First-principles data

- bare Ru(0001), surface Ru atom (bonded to H and 9 Ru, and to C and Si of the adsorbate; 0.1 Å above the adsorbate-free surface's top heavy atom; one of 2 alike) beside reacted SiHMe3 (split into C3H9Si (on Ru) and H (on Ru)), coverage 0.99 per nm²: PBEsol ΔSCF on r2SCAN+rVV10 geometries (remark: its lab check passed, but had no case like this; other products may be lower) core-level Ru 3d5/2 binding energy (from the Fermi level, calibrated to one measured line) 279.77 eV, core-level Ru 3d5/2 binding-energy shift (relative to the substrate's own line) -0.22 eV
- clean RuAl(110) slab, surface Ru atom (bonded to 6 Al and 4 Ru, and to S of the adsorbate; 0.1 Å above the adsorbate-free surface's top heavy atom) beside reacted EtSH (split into C2H5S (on Ru) and H (on Ru)), areal coverage of 1.00 per square nanometer: PBEsol ΔSCF on r2SCAN+rVV10 geometries (remark: its lab check passed, but had no case like this; its calibration, in a metal, may not carry over; other products may be lower) core-level Ru 3d5/2 binding energy (from the Fermi level, calibrated to one measured line) 278.99 eV